r2SCAN+rVV10 run on LiNbO3(11-20) [R3c] grown on Ni(100) [Fm-3m] (remark: it rests on a soft mode; an idealized interface; this method failed its lab check) finished: relaxed-ion inverse interface capacitance = -0.1 m²/F, static EOT adder with relaxed ions = 0.0 Å
r2SCAN+rVV10 run on SiO2(10-10) [P3221] grown on NiSi2(110) [Fm-3m] (remark: an idealized interface; this method failed its lab check) finished: relaxed-ion inverse interface capacitance = -1.7 m²/F, static EOT adder with relaxed ions = -0.6 Å
r2SCAN+rVV10 run on La2Si2O7(001) [P21/c] grown on Fe(100) [Im-3m] (remark: an idealized interface; this method failed its lab check) finished: relaxed-ion inverse interface capacitance = 1.0 m²/F, static EOT adder with relaxed ions = 0.3 Å
r2SCAN+rVV10 run on BaF2(110) [Fm-3m] grown on RuO2(100) [P42/mnm] (remark: an idealized interface; this method failed its lab check) finished: relaxed-ion inverse interface capacitance = -2.1 m²/F, static EOT adder with relaxed ions = -0.7 Å